First-principles data

Compound  Case  Theory  Remark  Initial-state O 1s core-level binding energy shift relative to the O average in the defect-free film [eV]  ΔEB(O 1s, initial state) with respect to the same site in the defect-free cell [eV]
amorphous-phase InGaZnO₄  O atom (bonded to 2 Ga and 1 Zn; 2.71 Å from the defect) at interstitial H (charge -1; as H on metal; nearest metals Ga at 1.9 Å, In at 1.9 Å, Ga at 3.2 Å, Ga at 3.2 Å and Ga at 3.4 Å)  r2SCAN  not checked against measurements; a learned potential made the glass; usually not the lowest form at this charge; includes a lasting rearrangement of the glass; without the cell's charged background, about 0.2 eV higher per unit of positive charge; with the core hole its sign may differ  0.26  -0.05